Computed values

When the etch step (*N)2(*NH)GaBr → the surface without it + GaBr(g) (GaBr leaving; once the site has reacted with 1 HBr) on bare (10-10)-oriented GaN substrate (simulation cell of 0.99 nm²) is calculated with r²SCAN+rVV10 (remark: it's only for a move to another site; the saddle covers only part of the step; the saddle may be that of another motion; charges from the smooth valence density), the transition-state Bader charge q of the reacting gallium atom is 1.47 e.
When an In atom (bonded to 5 O and 1 H; to 6 O without the defect; 2.33 Å from the defect) at an O vacancy holding one H (charge +1; as H on metal; the missing O was bonded to 4 In; nearest metals In at 2.2 Å, In at 2.2 Å, In at 2.4 Å, In at 2.6 Å and In at 3.6 Å) in amorphous In-Ga oxide (In:Ga = 2:1) is calculated with HSE06 on r²SCAN geometries (remark: such values missed their lab check, which had only other elements; a learned potential made the glass), the ¹¹⁵In nuclear quadrupole coupling constant (C_Q) is -440 MHz.
When the reaction Ir(CH2CHCHCH2)(Cp)* → Ir(Cp)* + CH2CHCHCH2* on Ir(211) precovered with 7.7 CO per nm² (in-plane cell area 1.82 nm²) is calculated with harmonic transition-state theory on RPBE//rev-vdW-DF2 (remark: the saddle has no imaginary mode on a rigid slab; may be too fast, as any rise to the separated fragments isn't counted; the reactant is unbound in this method, so this means little), the log10 kf(200 °C) in s⁻¹ is 7.8, the log10 kf(300 °C) in s⁻¹ is 8.7 and the log10 kf(400 °C) in s⁻¹ is 9.3.
We ran rev-vdW-DF2 on r²SCAN+rVV10 geometries on one N2 molecule in amorphous Na2Si2O5 (at one cell's bottleneck, centred 0.74 Å from the nearest atom of the undisturbed glass, closest contact N to Na 2.34 Å) (remark: not checked against measurements; a learned potential made the glass; bonds of the glass change; what the saddle joins is unconfirmed; the barrier is only a lower bound for its path; one of the path's saddles is unconfirmed, so the barrier may be too low; a lower path may be missing) and found that its activation energy for permeation, from the gas phase to the top of the easiest path through the glass is 1.35 eV and its migration barrier from the lowest-energy site to the highest saddle point on the most favorable path through the glass is 1.27 eV.
We ran rev-vdW-DF2 on the band of the symmetric Zn-O stretch of O bonded to Al and two Zn (mixed with the Zn-O stretch of OH bonded to two Zn; In-O stretch of OH bonded to Al and In; one mode per cell) at the reacting site after the step O-AlCl2* + H2O → O-AlCl(OH)* + HCl (earlier: AlCl3 monomer binds at O-H and loses Cl as HCl) on a-InGaZnO4 surface at a coverage of 6.9 OH/nm² (in-plane cell area of 1.2 nm²) (remark: not checked against measurements; one small patch, and a learned potential made the glass; the product may have lower forms; less sure, as it couples to atoms that were held) and found that its integrated IR absorption intensity per cell, polarised along the surface normal is 29 km/mol.
When a pair made of magnesium-site boron and magnesium-site boron (B_Mg–B_Mg) in periclase (MgO) (charge state +2) is calculated with r²SCAN (remark: such values missed their lab check), the O 1s binding-energy shift from the defect-free crystal in the initial-state approximation (average of 2 atoms 1.5 Å from the defect center) is 1.95 eV, the O 1s binding-energy shift from the defect-free crystal in the initial-state approximation (average of 2 atoms 2.3 Å from the defect center) is 2.41 eV, the O 1s binding-energy shift from the defect-free crystal in the initial-state approximation (average of 2 atoms 3.1 Å from the defect center) is 2.35 eV and the O 1s binding-energy shift from the defect-free crystal in the initial-state approximation (average of 2 atoms 3.9 Å from the defect center) is 0.66 eV.
When the reaction Cu(dmap)* → Cu(CH3N(CH3)CH2C(CH3)O)* + H* on η2-CuAl(001) (dmap: 1-dimethylamino-2-propoxide) is calculated with non-spin-polarized r²SCAN+rVV10//rev-vdW-DF2 (remark: the same calculation in rev-vdW-DF2 missed its lab check; these minima needn't be the lowest), the ETS − E_min, with min the local minimum just before the transition state is 1.230 eV and the reverse barrier from the local minimum just after the transition state is 0.048 eV.
When F on O's site next to Mg on Zr's site in monoclinic ZrO2 in P21/c (charge 0, spin 1/2, on the O site with 3 Zr at a mean 2.09 Å, about C1 symmetry, nucleus: Zr with 7 O at 2.03 to 2.26 Å, 2.2 Å from the atom with the most spin) is calculated with r²SCAN on HSE06 geometries (remark: this charge is never the stable one; the isotropic part is numerically unsure by about 3 MHz; the isotropic part lacks core polarization; in a test radical the isotropic part was over 25% off the all-electron value), the isotropic ⁹¹Zr HFCC is 10.8 MHz.